DFT results

| crystal | symmetry | theory | result | measured |
|---|---|---|---|---|
| Ta2Mo3 | I4/mmm | mBEEF | average volume per atom 16 Å³ per atom | - |
| RhLaSi2 | Cmcm, #63 | r2SCAN meta-GGA | calculated band gap Eg 0.0 eV | band gap = 0 eV (oC16 (CeNiSi2 type), a metal, no gap) |